DFT results

ScFeNiSi2 in I-4m2; DFT (r2SCAN); ΔH_f -0.64 eV/atom
Mg2Cu3 in Cmce; DFT (r2SCAN); ΔH_f -0.04 eV/atom